Calculated properties

formula  symmetry  case  functional  result
monoclinic Ni5Ir2Mn2  C2/m  -  r2SCAN  avg. distance from Ir to its 12 NNs 2.599 Å
(1 0 0)-oriented orthorhombic YBaNO surface  Pca21  10.7 Å film  HSE06  electron affinity (EA) 1.2 eV
GaAl3As4  Pmm2  -  r2SCAN  length of lattice vector a 4.014 Å; cell parameter along the b axis 8.027 Å; c lattice constant 5.675 Å
triclinic Hg11LiSe6Te6  P1  far pair  MACE-MPA-0+D3(BJ) (machine-learned potential)  energy of the pair relative to the two isolated defects 0.486 eV
(1 0 0)-oriented orthorhombic Al3B2As5 surface  Imm2  7.4 Å film  LDA  ionization energy 5.4 eV
(1 0 0)-oriented tetragonal Rh2NdB2C surface  I4/mmm  3.8 Å film  PBEsol+SOC  magnetization M 0.5 μB per atom
(1 0 0)-oriented orthorhombic NiScSi3 surface  Cmmm  7.6 Å film  r²SCAN+rVV10  work function φ 4.7 eV